Calculated properties

Within DFT-r2SCAN, LiScNiSi in F-43m is found to have a net magnetic moment μ of 0.00 Bohr magnetons per atom.
Within r2SCAN+rVV10, MoS4 in Cccm is found to have a net magnetic moment μ of 0.00 Bohr magnetons per atom.
CsSbO3 in R-3 was studied in DFT-r2SCAN, where its net magnetic moment μ equals 0.00 Bohr magnetons per atom.
Within r2SCAN+rVV10, Ca<sub>2</sub>SnSiO<sub>4</sub>I<sub>2</sub> in P-1 is found to have a net magnetic moment μ of 0.00 Bohr magnetons per atom.
Within DFT-r2SCAN, Al<sub>4</sub>Si<sub>3</sub>O<sub>12</sub> in I-42d is found to have a net magnetic moment μ of 0.00 Bohr magnetons per atom.
Within DFT-r2SCAN, GdLuO3 in C2 (remark: the magnetic order is undecided) is found to have a net magnetic moment μ of 0.00 Bohr magnetons per atom.
Within HSE06+D3, WOCl<sub>2</sub> in C2/m is found to have a net magnetic moment μ of 0.00 Bohr magnetons per atom.
Within DFT-r2SCAN, HgCd<sub>3</sub> in Pm-3m is found to have a net magnetic moment μ of 0.00 Bohr magnetons per atom.